First-principles data

compound	symmetry	system	functional	remark	result
ZrSiO4	I41/amd	W_{Zr}	DD-RSH-CAM	-	nearest-neighbour W–O distance, charge state -1 2.09 Å; distance of the W atom from the lattice site, charge -1 0.36 Å; nearest-neighbour W–O distance, charge state -2 2.05 Å; distance of the W atom from the lattice site, charge -2 0.36 Å
zircon-type HfSiO4	-	W_{Si}	DD-RSH-CAM	-	nearest-neighbour W–O distance, charge state -1 1.92 Å; distance of the W atom from the lattice site, charge -1 0.00 Å; nearest-neighbour W–O distance, charge state -4 1.87 Å; distance of the W atom from the lattice site, charge -4 0.45 Å
ZnMgO2	Pmc21	W_{i}, atomically ordered alloy	DD-RSH-CAM	this charge state isn't settled	nearest-neighbour W–O distance, charge state 0 1.84 Å
MgAl2O4 spinel	Fd-3m	interstitial W	DD-RSH-CAM	the guest may have taken a host atom's site	nearest-neighbour W–O distance, charge state +6 1.81 Å; nearest-neighbour W–O distance, charge state +5 1.82 Å
SnZn2O4	P4122	W_{Zn}, at the 4a Wyckoff position with 6 O nearest neighbours, average distance 2.13 Å	HSE06	this charge state isn't settled	nearest-neighbour W–O distance, charge state +4 1.82 Å; distance of the W atom from the lattice site, charge +4 0.09 Å; nearest-neighbour W–O distance, charge state +3 1.92 Å; distance of the W atom from the lattice site, charge +3 0.01 Å; nearest-neighbour W–O distance, charge state +2 1.99 Å; distance of the W atom from the lattice site, charge +2 0.05 Å
α-NbO2	-	W_{i}	r2SCAN	this charge state isn't settled	nearest-neighbour W–O distance, charge state +4 2.10 Å; nearest-neighbour W–O distance, charge state +2 2.10 Å; nearest-neighbour W–O distance, charge state 0 2.10 Å